Computed values

r²SCAN predicts that Ba4Cu3Te3 (space group P-3m1) has a total magnetic moment per atom of 0.0 μB per atom.
r²SCAN gives Hf$_4$Cd$_4$InB$_6$ (space group P3m1, trigonal) a total magnetic moment per atom of 0.0 μB per atom.
r2SCAN+rVV10 gives Li2PbGeTe4 (space group I-42m) a total magnetic moment per atom of 0.0 μB per atom.
r2SCAN+U predicts that CuWO4 (space group Cmmm) has a total magnetic moment per atom of 0.0 μB per atom.
r2SCAN+rVV10 predicts that RbThAgPo3 (space group Cmcm) has a total magnetic moment per atom of 0.0 μB per atom.
r²SCAN gives MoO$_3$ (space group Ama2, orthorhombic) a total magnetic moment per atom of 0.0 μB per atom.
r²SCAN predicts that FeSiAsP (space group Pnma, orthorhombic) has a total magnetic moment per atom of 0.0 μB per atom.
r²SCAN predicts that CaYGa4 (space group P6/mmm) has a total magnetic moment per atom of 0.0 μB per atom.
r²SCAN gives Sc2GaTe (space group I41/amd) a total magnetic moment per atom of 0.0 μB per atom.
r²SCAN predicts that Zr$_2$VAl$_3$ (space group P6$_3$/mmc, hexagonal) has a total magnetic moment per atom of 0.3 μB per atom.
r²SCAN gives ZrMo$_3$O$_8$ (space group P$\bar{3}$m1, trigonal) a total magnetic moment per atom of 0.0 μB per atom.
r²SCAN gives Zr$_3$InC (space group Pm$\bar{3}$m, cubic) a total magnetic moment per atom of 0.0 μB per atom.
r²SCAN predicts that LaRu$_2$AsN (space group Cmcm, orthorhombic) has a total magnetic moment per atom of 0.0 μB per atom.
r²SCAN gives LiNi$_2$Ga$_3$ (space group P4/mmm, tetragonal) a total magnetic moment per atom of 0.0 μB per atom.
r²SCAN gives Mn$_2$RuIr$_3$ (space group P4/mmm, tetragonal) a total magnetic moment per atom of 0.0 μB per atom.
r²SCAN gives Ta$_2$PtAl$_3$ (space group P6$_3$/mmc, hexagonal) a total magnetic moment per atom of 0.0 μB per atom.